* bare W(110), surface W atom (bonded to H and 10 W, and to C of the adsorbate; level with the adsorbate-free surface's top heavy atom) beside the adsorbed product of the step AlMe3 → AlMe2* + Me*, coverage 0.88 per nm²: r2SCAN ΔSCF on r2SCAN+rVV10 geometries (remark: its lab check passed, but had no case like this; the product may have lower forms) W 4f7/2 binding energy (referenced to the Fermi level, calibrated to one measured line) 31.21 eV, W 4f7/2 chemical shift referenced to the substrate's own W 4f7/2 line -0.18 eV, initial-state component of the W 4f7/2 binding energy shift with respect to the substrate line -0.01 eV, final-state relaxation term in BE(W 4f7/2) − BE(substrate W 4f7/2) -0.17 eV